DFT results

At the HSE06 level, Al2CuAgO4 (P-6m2) shows an average volume per atom of 11 Å^3/atom.

According to r2SCAN, Co2Hf3Si4 (C2/m) has a mass density of 9.561 g/cm^3, an avg. NN distance r_NN of 2.395 Å, a lattice constant a of 9.795 Å, a cell length b of 3.855 Å, a cell parameter along the c axis of 7.420 Å and a lattice angle β of the conventional cell of 108.3 deg.

At the HSE06+D3(BJ) level, C10H8Cl2CuI2N2 (P-1) shows a calculated energy band gap of 3.0 eV.

At the WC level, LiMnAu2 (Fm-3m) (spins parallel) shows a largest single-site spin moment (m_max) of 3.888 μB.

At the r2SCAN level, LaAlO (P4/nmm, no. 129) ((001) biaxial strain, ε = +2%) shows a density of states within about 0.2 eV of the Fermi energy of 0.490 states/eV per atom, an energy difference ΔE with respect to the unstrained lattice of 6.150 meV atom⁻¹ and a mean in-plane stress σ_∥ (positive = tensile) of 2.186 GPa.

According to N12, PtCo₃Ge₂ (P6̄m2, no. 187) has an E_f of -0.3 eV per atom.

According to r2SCAN, Ti₄RuCo₄Ni (P4/mmm, no. 123) ((001) biaxial strain, ε = +0.75%) has a calculated energy band gap of 0.0 eV.

According to mBEEF, KAuCdTe₂ (P2/c, no. 13) (remark: doubtful: it relaxed to a cell whose proportions differ from the given one's by over 8%) has an electron effective mass of 0.39 m_0.

At the PBEsol level, PbGeAs₂O₈ (C2/m, no. 12) shows an E_f of -1.3 eV per atom.

According to evGW0@r²SCAN, Mg₄Se₂I₃Br (Cm, no. 8) has a calculated min. direct gap of 4.345 eV.

At the r²SCAN+D3(BJ) level, V₃Te₂Se₄ (Cm, no. 8) shows a density of states within about 0.2 eV of the Fermi energy of 0.486 states/eV per atom.

At the PET-OMat-S (machine-learned potential) level, In₂Al₂PSb₃ (P4̄m2, no. 115) (remark: without LO-TO splitting) shows a highest Γ-point phonon frequency of 324 cm-1.